First-principles data

Task: estimate the r²SCAN result for MoP(10-11) (P-6m2, no. 187) (WC structure type, 16.8 Å relaxed slab, surface cell 1×1, cleavage spacing 1.75 Å, Mo/P terminated faces, at the P-terminated surface the outermost P atom) (remark: r2SCAN probably overstates the clean faces' magnetism).
Answer: outward displacement from the bulk site 0.06 Å, lateral displacement from the bulk site 0.06 Å, Bader charge -0.70 e, shortest P-Mo distance 2.449 Å and atomic magnetic moment 0.02 μB

Task: estimate the r²SCAN result for an O atom (bonded to 1 In, 1 Ga and 2 Zn; 3.43 Å from the defect) at an O vacancy (charge +2; the missing O was bonded to 1 In, 1 Ga and 1 Zn; nearest metals Zn at 2.4 Å, Ga at 2.8 Å, In at 2.9 Å, Ga at 3.1 Å and Ga at 3.2 Å) in amorphous mixed oxide of indium, gallium and zinc in the atomic proportions 1:2:1 (remark: not checked against measurements; a learned potential made the glass; without the cell's charged background, about 0.2 eV higher per unit of positive charge; with the core hole its sign may differ).
Answer: initial-state O 1s binding-energy shift (relative to its element's mean in the defect-free film) 0.34 eV and initial-state O 1s binding-energy shift (relative to the same atom without the defect) 0.21 eV

Task: estimate the binary-encounter-Bethe (BEB) theory on Hartree-Fock orbitals with an ωB97M-V threshold result for gaseous GeMe3(NEt2) (name: (diethylamino)trimethylgermane) (remark: this method missed its lab check).
Answer: peak total electron-impact ionization cross section 25.2 Å²

Q: What does r²SCAN on r²SCAN+rVV10 geometries give for a surface Pd atom (bonded to 9 Pd, and to O of the adsorbate; 0.1 Å above the adsorbate-free surface's top heavy atom; one of 3 alike) beside adsorbed atomic O on clean Pd(111) (surface coverage 0.95 nm⁻²)?
A: The Bader charge of Pd (ground state) is 0.23 e and the Bader charge of Pd (with the core hole, counting its charge) is 0.33 e.

Task: estimate the r²SCAN on HSE06 geometries result for a tantalum dopant on an aluminum site in alpha-Al2O3 (charge 0, spin 1, about C3 symmetry, nucleus: Al with 6 O at 1.84 to 1.98 Å, 3.57 Å from the atom with the most spin, mean of 3 alike).
Answer: net spin on the atom (in its Voronoi cell) 0.004 electrons

Q: What does RPBE//rev-vdW-DF2 give for the reaction cyclo[CCCH2CHCCHCH2CH]* + O* → cyclo[CCCHCH2CHCCHCH]* + OH* on Pt(111) (remark: not checked against measurements)?
A: The reaction energy (each species adsorbed separately) is 0.12 eV.

Task: estimate the binary-encounter-Bethe (BEB) theory on G0W0 levels//ωB97X-D3(BJ) result for gaseous SiI2 (name: diiodosilylene) (remark: this method missed its lab check).
Answer: peak total electron-impact ionization cross section 15.2 Å²

Task: estimate the r²SCAN result for an O atom (bonded to 3 Zn; 3.36 Å from the defect) at an O vacancy (charge +2; the missing O was bonded to 1 Ga and 3 Zn; nearest metals Ga at 2.1 Å, Zn at 2.4 Å, Zn at 2.4 Å, Zn at 2.6 Å and Zn at 3.3 Å) in non-crystalline Ga-Zn oxide of metal composition Ga:Zn = 1:2 (remark: such values missed their lab check; a learned potential made the glass; includes a lasting rearrangement of the glass).
Answer: quadrupole coupling C_Q of ¹⁷O -2.72 MHz and field-gradient asymmetry η 0.78

Task: estimate the HSE06 + transition-state theory with a kT/h prefactor result for a Ge dangling bond (backed by two Ge and one Si) near the interface of SiO2 on relaxed Si0.25Ge0.75(001) (0.5 Å into the Si0.25Ge0.75 from interface 2, total charge -1, reaction: Ge-H + H in a bond of the channel → bare Ge + H2) (remark: one path at one site in one model; the bonds that change differ from those named; this method missed its lab check).
Answer: log10 of the zero-point-corrected forward rate per second (at 125 °C) -0.9 and log10 of the zero-point-corrected forward rate per second (at 400 °C) 4.9

Q: What does r²SCAN give for a silicon dopant on an yttrium site in cubic Y2O3 (Y site, CN = 6 (O), d_avg = 2.28 Å, M = 0 μB (q = -1), 1 μB (q = -2), metastable at q = -2) (remark: it has rearranged away from the named sites; one charge would lose its carrier to a band; from an extrapolated curve; such barriers missed their lab check, and real ones can be far lower)?
A: The Marcus capture barrier (electron capture at charge -1) is 0.35 eV.

Task: estimate the PBEsol on rescaled r²SCAN geometries result for a free-standing (0001) nanofilm (thickness 0.52 nm) of Pt2Al3 (P-3m1, no. 164) ([1-100] transport at 300 K, 5 atomic layers, two Al-terminated surfaces with an as-cut outer Al–Pt interlayer distance of 0.97 Å) (remark: not checked against measurements).
Answer: ballistic conductance per width 4.33 G₀/nm, ballistic conductance per cross-sectional area 0.647 ×10¹⁵ S/m², ratio to the bulk's ballistic conductance per area 1.33 and ratio to the bulk's conductivity (at the same constant relaxation time) 1.13

Task: estimate the r²SCAN result for a substitutional Se on the site of a threefold N with two Ga and one Al neighbours, near the Si3N4/polar Al0.25Ga0.75N interface (at a depth of 1.1 Å in Al0.25Ga0.75N, measured from interface 2 between its N face (000-1) and Si3N4) (remark: one site in one model; not checked against measurements).
Answer: passivation reaction energy (negative if exothermic) exchanging atoms with trigonal Se and N2 molecules (Fermi level at mid-gap of Al0.25Ga0.75N) -0.65 eV

Task: estimate the RPBE on r²SCAN geometries result for vacancy-mediated zinc diffusion in HfC (Fm-3m, no. 225) (C-site species + V_C pair, chemical-potential range cut off by elemental precipitation or spontaneous vacancies, stability against other compounds not imposed) (remark: the same calculation in r2SCAN missed its lab check; diffusion in real samples may be far faster).
Answer: activation energy of diffusion with equilibrium vacancies (Hf-rich) 3.36 eV and activation energy of diffusion with equilibrium vacancies (C-rich) 4.48 eV

Q: What does rev-vdW-DF2 give for the reaction Al(CH3CH(CH2)CH3)* + H* → Al* + CH3CH(CH3)CH3* on Al-terminated D023-ZrAl3(110) (remark: this method puts whole depositions too far uphill)?
A: The reaction energy (each species adsorbed separately) is -0.14 eV.

Task: estimate the r²SCAN on r²SCAN+rVV10 geometries result for a C atom (in C12H10Co2O6; bonded to O and Co; one of 4 alike) of reacted dicobalt hexacarbonyl tert-butylacetylene (rearranged) on clean m-HfO2(-111) (surface coverage 0.76 nm⁻²) (remark: other products may be lower; less sure, as electrons probably drifted into a level that the hole pulls down).
Answer: Bader charge of C (with the core hole, counting its charge) 0.52 e and adsorbate's gain of Bader electrons with the core hole (which overstates the charge transfer) 0.21

Q: What does r²SCAN ΔSCF give for a Zn atom (neighbours O at 1.95, 1.98, 2.00 and 2.07 Å; nearest metal Zn at 2.68 Å; 2.52 Å from the defect) at interstitial H (charge +1; as a hydroxyl; nearest metals Zn at 2.5 Å, Zn at 2.6 Å, Zn at 2.6 Å, In at 2.6 Å and In at 2.8 Å) in non-crystalline In-Zn oxide of metal composition In:Zn = 1:1 (remark: not checked against measurements; a learned potential made the glass; without the cell's charged background, about 0.2 eV higher per unit of positive charge)?
A: The core-level Zn 2p binding-energy shift (relative to its element's mean in the defect-free film) is 0.47 eV.

Task: estimate the r²SCAN+rVV10//rev-vdW-DF2 result for Hf(N(CH3)2)2Cp(NH) adsorbed on Hf/N-terminated HfN(100) (remark: the same calculation in rev-vdW-DF2 missed its lab check).
Answer: formation energy (against Hf(s), CH4(g), NH3(g) and H2(g)) 3.88 eV

Q: What does r²SCAN give for Li on Al's site next to Ti on Al's site in wurtzite AlN (P63mc) (charge -1, atom: Ti with 4 N at 1.83 to 1.99 Å, part of the defect)?
A: The Bader charge of Ti (ground state) is 1.99 e.

Task: estimate the ωB97X-D3(BJ) result for the vapor-phase oxidative addition (OA) step Pt(CH3)2(CO)2 + SiH2Cl2 → Pt(SiH2Cl)(CH3)2Cl(CO)2 (remark: the path may end in a higher isomer of the product).
Answer: Hirshfeld charge on the Pt in the product 0.39 e

Task: estimate the r²SCAN+rVV10 result for the oxygen vacancy with an added hydrogen atom near the interface of amorphous SiO2 deposited on monolayer MoS2 (at a depth of 1.8 Å in amorphous SiO2 from interface 1) (remark: one site in one model; one charge is only metastable; includes a wider rearrangement of the stack; the same calculation in HSE06 missed its lab check).
Answer: transition level above valence band of monolayer MoS2 (0/-1) 2.13 eV

Task: estimate the HSE06 on r²SCAN geometries result for a Ga atom (neighbours O at 1.84, 1.84, 1.85 and 1.87 Å; nearest metal Ga at 3.06 Å; 4.77 Å from the defect) at an O vacancy with one H 3.1 Å away (charge 0; as a hydroxyl; the missing O was bonded to 1 In and 2 Ga; the metals nearest to the vacant site are Ga at 1.5 Å, Ga at 1.5 Å, Ga at 3.0 Å, In at 3.0 Å and In at 3.4 Å) in non-crystalline In-Ga oxide of metal composition In:Ga = 1:5 (remark: not checked against measurements; a learned potential made the glass; this method's Ga and In couplings were 30 to 70% too small in two measured radicals; the isotropic part lacks core polarization; this form is never the stable one in HSE06).
Answer: isotropic ⁶⁹Ga hyperfine coupling 125 MHz, principal ⁶⁹Ga hyperfine value (smallest in size) 122 MHz, principal ⁶⁹Ga hyperfine value (middle in size) 123 MHz and principal ⁶⁹Ga hyperfine value (largest in size) 130 MHz

Q: What does HSE06 give for Ta on Hf's site next to Y on Zr's site in HfZrO4 (Pc) (polar orthorhombic phase, Hf and Zr in alternate (001) planes, charge +1, spin 1/2, about C1 symmetry, nucleus: Hf with 7 O at 2.09 to 2.26 Å, 2.11 Å from the atom with the most spin) (remark: a lower, rearranged state exists; the isotropic part lacks core polarization)?
A: The principal ¹⁷⁷Hf hyperfine value (smallest in size) is -18.3 MHz, the principal ¹⁷⁷Hf hyperfine value (middle in size) is -18.6 MHz and the principal ¹⁷⁷Hf hyperfine value (largest in size) is -20.3 MHz.

Q: What does GGA-PBEsol give for the band of the rock of CH3 bonded to C (the highest in wavenumber of 3 such; 4 modes per cell) at the reacting site after the step O-H* + Mo(NtBu)2(NMe2)2 → O-Mo(NtBu)2(NMe2)* + HNMe2 on (101) surface of α-cristobalite SiO2 with 4.9 Q³ silanols/nm² (in-plane cell area of 1.6 nm²) (remark: not checked against measurements; the product may have lower forms; rough, from few k-points)?
A: The infrared intensity (per cell, summed over both in-plane directions) is 5.6 km/mol.

Task: estimate the HSE06 result for platinum in an interstitial position in beta-Ga2O3 (C2/m, no. 12) (using elemental reference phases for the atomic chemical potentials) (remark: a lower state may be missing; a hybrid suits this metal reservoir poorly; not checked against measurements).
Answer: formation energy with Fermi level at valence band top (charge +2) -0.14 eV